Simulation summary

Sn at the Σ3(111)[1-10] coherent twin boundary in fcc Rh, boundary loaded with 1.33 solute atoms per nm²
functional: r2SCAN
remark: this method missed its lab check; the solute's site lies off the boundary plane
lowest segregation energy E_seg,min with respect to the most stable solute site in bulk Rh (negative if bound): -0.04 eV

monoclinic ZrO2 (P21/c), Cl_O–Si_Zr complex, q = 0, S = 1/2, 3-fold coordinated O site with a mean Zr–O distance of 2.09 Å, approximate C1 symmetry
functional: DD-PBE0 on HSE06 geometries
remark: this charge is never the stable one
summed spin population Σρ(Cl): 0.01 electrons
summed spin population Σρ(O): 0.29 electrons
summed spin population Σρ(Si): 0.00 electrons
summed spin population Σρ(Zr): 0.70 electrons

amorphous InGaZnO4 (cooled at 3 K/ps), O atom (neighbours Ga at 1.84 Å (which has 3 O), Ga at 1.85 Å (5 O), In at 2.24 Å (6 O); 3.25 Å from the defect) at an O vacancy holding one H (charge -1; as H on metal; the missing O was bonded to 2 Ga and 2 Zn; nearest metals Ga at 1.6 Å, Zn at 1.7 Å, Zn at 2.0 Å, Ga at 2.5 Å and Zn at 3.4 Å)
functional: HSE06 on r2SCAN geometries
remark: such values missed their lab check; a learned potential made the glass; it may ionize in a larger cell; metals trap two of the electrons, and in HSE06 such forms are almost never as stable as charge +1
nuclear quadrupole coupling constant C_Q of ¹⁷O: 4.57 MHz
electric field gradient asymmetry parameter: 0.61

amorphous InGaO_x (In/Ga = 1/5), O atom (bonded to 3 Ga at 1.88 to 2.06 Å), quenched structure 5, no defects
functional: r2SCAN with semicore states
remark: such values missed their lab check; a learned potential made the glass
nuclear quadrupole coupling constant C_Q of ¹⁷O: 3.00 MHz

sapphire (Al2O3), F_O–Zr_Al complex, charge +1, spin 1/2, about C1 symmetry, nucleus: Al with 5 O at 1.76 to 2.00 Å, 2.9 Å from the atom with the most spin
functional: PBEsol on HSE06 geometries
²⁷Al nuclear quadrupole coupling constant (NQCC): 4.91 MHz
Voronoi spin population of the atom: 0.046 electrons

a parallel bilayer of H-WTe2 on HfS2 midway between AbC AbA and AbC BcB stacking, sites lettered from the bottom, anions in capitals, strained to a common lattice
functional: r2SCAN+rVV10
remark: not checked against measurements; rough, as the gap is nearly or fully closed
energy relative to AbC AbA stacking: 16.98 meV per unit cell
interlayer separation measured between the facing planes of atoms: 3.418 Å
ΔV (top vacuum − bottom vacuum): 276.7 mV

an extra Mo atom in amorphous W2N, relaxed from the largest voids, mean over sites
functional: RPBE on r2SCAN geometries
remark: the same calculation in r2SCAN missed its lab check; a learned potential made the glass; an estimate, as the glass settled further at some sites; some hops end in hardly any well; single hops understate the barrier to diffusion
E_sol at the saddle point of the easiest hop, referenced to bulk Mo: 1.74 eV

complex of one oxygen vacancy and 2 hydrogen atoms near the interface of HfO2 on Ge(001), d = 0.4 Å from interface 1 (upper Ge(001)/a-HfO2 interface) into amorphous HfO2
functional: HISS
remark: one site in one model; a metastable level in HSE06; includes a wider rearrangement of the stack; the same calculation in HSE06 missed its lab check
(+1/0) charge transition level above the Ge VBM: 0.41 eV